First-principles data

formula & space group & system & method & remark & result \\
\hline
rhombohedral SrGeF6 & R-3m & - & optB88-vdW & without LO-TO splitting & maximum zone-center phonon frequency (no LO-TO splitting) 585 1/cm \\
monoclinic Nb2ReWSe8 & Cm & - & r2SCAN-L & doubtful: the average over energy may be far from the value at the Fermi level itself, and can even change the other way & density of states within about 0.4 eV of the Fermi energy 0.355 states/eV per atom \\
tetragonal Cu2SiSe4 & I-42m & - & DFT-PBEsol & - & density of states within about 0.2 eV of the Fermi energy 0.727 states/eV per atom; G_Hill 13.06 GPa; Hill-averaged Young's modulus 35.54 GPa; elastic modulus C11 46.75 GPa; elastic modulus C12 33.24 GPa; elastic modulus C13 43.16 GPa \\
monoclinic Ca2Nb3O8 & C2/m & - & DFT-PBEsol & - & density of states within about 0.4 eV of the Fermi energy 0.289 states/eV per atom \\
orthorhombic Zr4InN2 & Cmcm & Zn_In, on 1 of 4 sublattice sites & PET-OMat-S (machine-learned potential) & - & substitution energy -0.39 eV \\
monoclinic Ag2HgSiOTeSe2 & Cm & - & DFT-PBEsol & - & alloy formation enthalpy from the Cm parent compounds Ag2HgSiOTe3 and Ag2HgSiOSe3 5.767 meV/atom \\
tetragonal Ta6CrRu(100) slab & I4/mmm & thickness t = 6.7 Å & DFT (r2SCAN) & - & WF 4.66 eV \\
PtPd3Te8 & P-3m1 & - & HSE12 & - & density of states within about 0.4 eV of the Fermi energy 0.330 states/eV per atom \\
trigonal LaCu2InO4(11-20) slab & P-3m1 & thickness t = 3.6 Å & MACE-MPA-0 (machine-learned potential) & - & surface formation energy 0.52 J/m² \\
tetragonal Sc2HfIr3 & P4/mmm & - & DFT (LDA) & doubtful: it includes the strain energy of another functional's geometry & formation energy per atom -1.01 eV/atom \\
TaWO4 & Cm & neutral W vacancy, 36-atom cell, from the pure elements & DFT (r2SCAN) & doubtful: it includes the strain energy of another functional's geometry & formation enthalpy 3.84 eV \\
orthorhombic La4SbSe2S & Fmmm & - & N12 & doubtful: it includes the strain energy of another functional's geometry & formation energy per atom -1.74 eV/atom \\